Computed values

Compound & Space group & Case & Theory & Result \\
\hline
MgAl$_{2}$SnAs$_{4}$ & I$\bar{4}$2m, No. 121 & - & HSEsol & optical dielectric constant 8.84; minimum optical phonon frequency at q = 0 81 cm^-1; highest zone-centre phonon wavenumber with the longitudinal-optical (LO) correction 376 cm^-1 \\
chalcopyrite LiGaTe2 & I-42d & - & DFT-r2SCAN & r2SCAN-calculated ε$_{inf}$ 6.63 \\
ordered BeTe$_{0.75}$Se$_{0.25}$ & I$\bar{4}$2m, No. 121 & temperature: 300 & Boltzmann equation in r2SCAN & average lattice thermal conductivity at 300 K (r2SCAN) 39.7 W/mK; lattice contribution to the thermal conductivity along the least conducting axis at 300 K, calculated by solving the BTE with the r²SCAN functional 38.99 W/mK; κ$_{L}$,max/κ$_{L}$,min at 300 K (r2SCAN, BTE) 1.03; average phonon linewidth-to-frequency ratio at 300 K from the Boltzmann transport equation with r2SCAN 0.29 %; fractional contribution of intermode tunnelling to κ$_{ph}$ at T = 300 K from the phonon Boltzmann equation in r2SCAN 0.30 % \\
GaGeO3 & P-31m & - & r2SCANh & calculated E$_{g}$^dir 4.03 eV; ρ 5.13 g/cm3; decomposition energy ΔE$_{d}$ (compound minus competing phases) 46 meV/atom \\